Simulation summary

Formula & Symmetry & Case & Functional & Remark & Result \\
\hline
clean In0.5Ga0.5As(110) & - & O atom (bonded to H and C; donating an H bond to O) of intact adsorbed hexafluoroacetylacetone (enol), 0.69 nm⁻² coverage & PBEsol ΔSCF on r2SCAN+rVV10 geometries & not checked against measurements; the alloy is an ordered stand-in & O 1s XPS chemical shift vs. O bonded to H and C in gaseous hexafluoroacetylacetone -3.16 eV \\
Cu & Fm-3m & adsorbed atomic I on the (111) surface, unreconstructed, with the B step (close-packed, with a triangular microfacet), on the vicinal (332) surface with terraces 11.7 Å wide, one I per 7.6 Å of step, with I at the step, in an fcc hollow, bonded to 2 Cu of the step's edge and 1 Cu of the terrace & GGA-PBEsol & not checked against measurements & ΔE vs. lowest-energy terrace site -0.22 eV \\
vitreous Hf2Si2O5N2 & - & reaction Hf-O + HBr → Hf-Br + H-O of one molecule with one Hf-O bond, at one 2.05 Å bond picked for a low transition state, with the attacked Hf bonded to 4 O and 1 N, and the leaving O to 1 Si and 1 Hf at an angle of 139° to the bond & r2SCAN+rVV10 & this method missed its lab check on reaction energies; a learned potential made the glass; other bonds change too; the search is unsure in glasses with a metal; the molecule splits at another bond first; the attacked bond doesn't fully break & reaction Gibbs energy at 25 °C and 1 bar partial pressure of each gas -0.69 eV; reaction Gibbs energy at 400 °C and 1 bar partial pressure of each gas -0.12 eV; reaction Gibbs energy at 900 °C and 1 bar partial pressure of each gas 0.60 eV \\
ordered Ga0.25Al0.75P & P-43m, no. 215 & interstitial Ag atom, atomically ordered alloy & HSE06 hybrid DFT & a lower state may be missing; this method missed its lab check & most positive stable charge 1 e; lowest charge state that is stable -1 e \\
Mo substituting for Si at the (131) twin boundary in C54 TiSi2 & - & 2.74 solute atoms per nm², with a the shortest axis and c the longest & r2SCAN + Landauer transport & this method missed its lab check on pure metals' clean boundaries; may not be converged & ΔRA relative to the clean boundary 0.37 fΩ m²; RA product 2.31 fΩ m²; mean electron reflection probability 59.1 %; Landauer G/A 0.2552 ×10¹⁵ S/m² \\
amorphous InGaZnO_x (In/Ga/Zn molar ratio 1/2/1) & - & O atom (bonded to 1 In and 2 Ga; to 2 In and 2 Ga without the defect; 3.60 Å from the defect) at interstitial H (charge +1; as a hydroxyl; nearest metals Ga at 2.4 Å, Ga at 2.5 Å, Zn at 2.9 Å, In at 3.1 Å and Ga at 3.2 Å) & LAK on r2SCAN geometries & such values missed their lab check; a learned potential made the glass & C_Q (e²qQ/h) of ¹⁷O 3.39 MHz \\
interfacial Ni at coincident Ru(0001)/TiN(001) & - & interfacial solute density of one atom per 1.01 nm², 16:11 surface cells in coincidence at 4.3°, TiN side strained by 3.1% and -0.2% & r2SCAN meta-GGA & this method missed its lab check; an idealized interface, with no sites tried inside the TiN & effect of solute on work of separation, per solute atom, Rice-Wang (positive = cohesion-enhancing, negative = embrittling), Ru-side fracture surface carrying the solute 0.75 eV; work of separation with solute minus that without, per area (solute on the Ru side of the fracture) 0.12 J m-2 \\
diamond-cubic Ge & Fd-3m & interstitial Mn, at the measured lattice, charge +1, spin 2, about C3v symmetry, nucleus: Mn with 10 Ge at 2.46 to 2.89 Å, part of the defect and with the most spin & DD-PBE0 on HSE06 geometries & not checked against measurements & CQ(⁵⁵Mn) -47.2 MHz \\